First-principles data

Compound & Symmetry & System & Method & Remark & Calculated lowest direct bandgap [eV] \\
\hline
PbSnO2 & Pma2 & +1% biaxial strain in the (001) plane & rev-vdW-DF2 & doubtful: the k-points may have missed a band edge, or a crossing of bands & 1.952 \\